[PBEsol] L12 TiPd3 (space group Pm-3m, #221), fixed TiZn3 cell: mean NN distance = 2.729 Å, avg. NN distance at the Pd site (12 neighbors) = 2.729 Å
[r2SCAN] MgZnSSe (space group P3m1, #156), fixed CdZnSSe cell: mean NN distance = 2.464 Å, avg. NN distance at the Mg site (4 neighbors) = 2.533 Å
[rev-vdW-DF2] Ge2BiSb3Te8 (space group Pm, #6), (001) in-plane biaxial strain of -2.4%, no out-of-plane cell relaxation: mean NN distance = 2.964 Å, shortest Te–X distance (X in the first shell) = 2.815 Å, largest Te–ligand distance in the first coordination shell = 3.202 Å
[PBE] Pd-Au compound Pd3Au (space group Pm-3m, #221), fixed Ag3Au cell: mean NN distance = 2.930 Å, avg. NN distance at the Pd site (12 neighbors) = 2.930 Å
[PBE+D3(BJ)] ScVAs2Br2 (space group Pm), +1.5% uniaxial strain along [010], other dimensions held: mean NN distance = 2.509 Å, shortest Sc–X distance (X in the first shell) = 2.674 Å, largest Sc–ligand distance in the first coordination shell = 2.708 Å
[PBEsol] Au-Cu-In-Sn compound Au2CuIn3Sn6 (space group P3m1, #156), (0001) in-plane biaxial strain of +1.6%, no out-of-plane cell relaxation: mean NN distance = 2.841 Å, shortest In–X distance (X in the first shell) = 2.702 Å, largest In–ligand distance in the first coordination shell = 3.346 Å
[PBEsol] barium palladium phosphide BaPd2P2 (space group P4/mmm, #123), fixed BaPd2As2 cell: mean NN distance = 2.616 Å, avg. NN distance at the P site (6 neighbors) = 2.575 Å
[PBE] Mg2Zn2TeSe3 (space group Fmm2, #42), (001) in-plane biaxial strain of +1.5%, no out-of-plane cell relaxation: mean NN distance = 2.574 Å, shortest Zn–X distance (X in the first shell) = 2.525 Å, largest Zn–ligand distance in the first coordination shell = 2.680 Å
[PBEsol] HfZrSi2O8 (space group I-4m2, #119), (110) in-plane biaxial strain of -4.5%, no out-of-plane cell relaxation: mean NN distance = 1.668 Å, shortest O–X distance (X in the first shell) = 1.591 Å, largest O–ligand distance in the first coordination shell = 1.592 Å
[PBEsol] titanium carbide (space group Fm-3m, #225), fixed HfC cell: mean NN distance = 2.302 Å, avg. NN distance at the Ti site (6 neighbors) = 2.302 Å
[LDA] europium digermanide (space group P6/mmm, #191), (0001) in-plane biaxial strain of +3%, no out-of-plane cell relaxation: mean NN distance = 2.779 Å, shortest Eu–X distance (X in the first shell) = 3.245 Å, largest Eu–ligand distance in the first coordination shell = 3.245 Å
[PBE] Fe2RuPd (space group P4/mmm), on the lattice of Fe2CoPd: mean NN distance = 2.553 Å, avg. NN distance at the Ru site (12 neighbors) = 2.605 Å
[r2SCAN] strontium calcium titanium oxide SrCaTi2O6 (space group P4/mmm, #123), fixed SrCaHf2O6 cell: mean NN distance = 2.208 Å, avg. NN distance at the Ti site (6 neighbors) = 2.050 Å
[PBEsol] hafnium molybdenum titanium sulfide Hf2MoTiS8, sheet: mean NN distance = 2.442 Å, z_max − z_min of the atomic positions = 3.068 Å, unit-cell edge length a = 3.414 Å, lattice constant b = 11.90 Å, avg. NN distance at the Mo site (6 neighbors) = 2.439 Å
[r2SCAN] GaBSb2 (space group R3m), on the lattice of InBSb2: mean NN distance = 2.477 Å, avg. NN distance at the Ga site (4 neighbors) = 2.678 Å
[PBEsol] LaSb5O12 (space group R-3m, #166), (0001) in-plane biaxial strain of +1.5%, no out-of-plane cell relaxation: mean NN distance = 2.036 Å, shortest O–X distance (X in the first shell) = 1.989 Å, largest O–ligand distance in the first coordination shell = 2.008 Å
[PBE+D3(BJ)] WMoSSe3 (space group P3m1, #156), +2% uniaxial deformation along [11-20], cell otherwise fixed: mean NN distance = 2.489 Å, shortest S–X distance (X in the first shell) = 2.412 Å, largest S–ligand distance in the first coordination shell = 2.425 Å
[PBEsol] Sc2GaN3 (space group P-3m1), on the lattice of Sc2AlN3: mean NN distance = 2.158 Å, avg. NN distance at the Ga site (6 neighbors) = 2.129 Å
[PBE] Cu2InGaO4 (space group P-3m1), +2.4% biaxial strain in the (10-10) plane, other dimensions held: mean NN distance = 1.957 Å, shortest O–X distance (X in the first shell) = 1.898 Å, largest O–ligand distance in the first coordination shell = 2.125 Å
[PBE] HZO (space group P21/m, #11), [100], [010] shear strain component = +6.75%: mean NN distance = 2.056 Å, shortest O–X distance (X in the first shell) = 2.038 Å, largest O–ligand distance in the first coordination shell = 2.088 Å
[PBEsol] zincblende aluminum phosphide (space group F-43m, #216), [110], [001] shear strain component = +2.25%: mean NN distance = 2.362 Å, shortest P–X distance (X in the first shell) = 2.362 Å, largest P–ligand distance in the first coordination shell = 2.381 Å
[PBE+D3(BJ)] AuInO2 (space group P4mm), on the lattice of AuGaO2: mean NN distance = 2.185 Å, avg. NN distance at the In site (4 neighbors) = 2.144 Å
[PBEsol] TiSTe, sheet, fixed HfSTe cell: mean NN distance = 2.561 Å, z_max − z_min of the atomic positions = 3.562 Å, average Ti-site bond length (first coordination sphere) = 2.460 Å
[PBEsol] hafnium platinum silicide HfPtSi (space group Pnma, #62), (001) in-plane biaxial strain of +3.6%, no out-of-plane cell relaxation: mean NN distance = 2.586 Å, shortest Hf–X distance (X in the first shell) = 2.769 Å, largest Hf–ligand distance in the first coordination shell = 3.541 Å